When O3 on the (101) surface of α-cristobalite SiO2 carrying 4.9 Si–H groups per nm² (intact molecule, surface coverage 0.61 nm^-2) is calculated with r²SCAN+rVV10 (remark: at best metastable, as a reacted form is lower in r2SCAN+rVV10), the shortest intermolecular-type (nonbonded) O···O distance, adsorbed species to surface is 2.87 Å and the largest O-O bond length change, adsorbed minus free molecule is 0.003 Å.